Calculated properties

Compound & System & Functional & Remark & Isotropic ⁷³Ge hyperfine constant [MHz] & Anisotropic ⁷³Ge hyperfine coupling constant b (A∥ = a + 2b) [MHz] \\
\hline
zinc blende Si₀.₅Ge₀.₅ & vanadium replacing Si, an ordered alloy, charge -1, spin 1, about Td symmetry, nucleus: Ge with 4 Si at 2.39 to 2.40 Å, 6.06 Å from the atom with the most spin, mean of 12 alike & r2SCAN on HSE06 geometries & the isotropic part lacks core polarization & 1.05 & 0.11 \\